Computed values

single Sr atom on freestanding graphene with a divacancy reconstructed into three pentagons and three heptagons / HSE06+rVV10 on r2SCAN+rVV10 geometries (remark: the same calculation in r2SCAN+rVV10 missed its lab check) / maximum binding energy over all sites, relative to the free atom (positive = bound): 3.35 eV / saddle-point energy for permeation relative to the free atom: 6.84 eV / energy of the most strongly bound site measured from the adatom state on the pristine sheet: -2.34 eV / saddle-point energy for permeation through the sheet, relative to an adatom on the pristine sheet: 7.86 eV
bare Cu(111) slab, tetrakis(dimethylamido)hafnium adsorbed on a full inhibitor layer of 3-hexyne (bound by hexyne → C6H9* + ½ H2; 2.7 per nm²), less one molecule per cell,, simulation cell cross-section 1.48 nm² / transition-state theory on rev-vdW-DF2//r2SCAN+rVV10 (remark: not checked against measurements; with estimated vibrations) / E_a(molecular desorption, 250 °C) in the Arrhenius rate law: 0.64 eV / log10 of the rate constant for non-dissociative desorption in s⁻¹ at 150 °C: 11.5 / log10 of the rate constant for non-dissociative desorption in s⁻¹ at 250 °C: 12.9
amorphous SiOCN with 11% H (modelled as Si40O40N18C10H14), reaction Si-O + HF → Si-F + H-O of one molecule with one Si-O bond, at one 1.64 Å bond picked for a low product, with the attacked Si bonded to 3 O and 1 C, and the leaving O to 2 Si at an angle of 144° to the bond / rev-vdW-DF2 on r2SCAN+rVV10 geometries (remark: the same calculation in r2SCAN+rVV10 missed its lab check on reaction energies; the glass is a bond-switching model) / E(product) − E(empty glass) − E(free molecule): -1.24 eV
Σ3 (110) twist grain boundary in bcc Nb / DFT (PBEsol) (remark: not checked against measurements) / ideal work of separation: 4.36 J m-2